Task: estimate the DFT (r2SCAN) result for rhombohedral SnGe3SSe3 (space group R3m) (remark: doubtful: it relaxed to a cell whose proportions differ from the given one's by over 8%).
Answer: volume 24 Å³/atom

Task: estimate the MS1 result for Mg3ZnTe4 (space group P-43m).
Answer: calculated band gap 2.3 eV

Task: estimate the PET-OMAD-S (machine-learned potential) result for tetragonal Cd3SnTe4 (space group I-42m) (remark: without LO-TO splitting).
Answer: highest zone-center phonon 148 cm-1

Task: estimate the HISS result for Fe2InPb (space group Imm2) (remark: doubtful: it includes the strain energy of another functional's geometry).
Answer: energy of mixing from FeIn and FePb in the P6/mmm structure -24.83 meV/atom

Q: What does DFT-PBEsol give for VTaGe4 (space group P-1)?
A: The density of states within about 0.4 eV of the Fermi level is 0.381 states/eV per atom.

Task: estimate the r2SCAN+rVV10 result for PdPt7Ge2 (space group Cm).
Answer: formation energy -0.2 eV/atom

Task: estimate the PET-OMat-S (machine-learned potential) result for rhombohedral InSbSe2 (space group R-3m).
Answer: lowest optical phonon at the zone centre (negative if imaginary) 37.75 cm⁻¹

Task: estimate the DFT-PBEsol result for tetragonal Sc3ZrSn2 (space group P-4m2).
Answer: volume 23 Å³/atom

Q: What does AM05+U give for rhombohedral Mg4ZnSe2Te3 (space group R3m)?
A: The hole mass (harmonic mean over directions) is 0.454 m_e.

Q: What does SevenNet-0 (machine-learned potential) give for monoclinic MgCu2SiTe3Se (space group Cm)?
A: The formation energy is -0.4 eV/atom.

Task: estimate the PET-MAD-S 1.6 (machine-learned potential) result for In2Al2PBi3 (space group P3m1).
Answer: lowest optical phonon at the zone centre (negative if imaginary) 24.88 cm⁻¹

Q: What does PET-OMAD-S (machine-learned potential) give for monoclinic Ba3Pd3Zn3GaSi2 (space group Cm)?
A: The bulk modulus is 54 GPa.

Task: estimate the hybrid DFT (HSE06) result for tetragonal AgFeS2 (space group I-4).
Answer: magnetic moment 0.0 μB/atom

Q: What does DFT-PBEsol give for tetragonal LaZn3Ga (space group I4mm)?
A: The bulk modulus is 81 GPa.

Task: estimate the AM05 result for trigonal Cs2AgRhCl6 (space group P-3m1).
Answer: mean electronic relative permittivity 3.324 and long-wavelength refractive index (mean over directions) 1.823

Task: estimate the r2SCAN+D3(BJ) result for tetragonal ZnSiN2 (space group I-42d).
Answer: hole mass (harmonic mean over directions) 1.185 m_e